Simulation summary

At the r2SCAN meta-GGA level, a (100)-oriented surface of monoclinic SrCu(OH)4·H2O (P2/c, #13) (terminated by H over H and O, from the bulk band edges) shows an E_vac − E_CBM of 2.83 eV.